F at the [1-10]-tilt Σ3 (111) symmetric grain boundary in bcc W, interstitial site, solute coverage 5.75 atoms/nm² by r²SCAN (remark: the solute changed the boundary's structure) -> shortest F–W interatomic distance 2.07 Å, fluorine solute charge by Bader partitioning -0.80 e, normal expansion relative to the clean grain boundary 0.27 Å
2H-tungsten(IV) selenide in No. 194, P–Re defect pair (P_Se–Re_W), 2H polytype, at the measured lattice, charge 0, atom: P with 1 Re at 2.42 Å and 2 W at 2.43 Å, part of the defect by PBEsol ΔSCF on r2SCAN geometries (remark: such values missed their lab check, which had only other elements) -> P 2p core-level shift with respect to P_Se in the -1 charge state 0.62 eV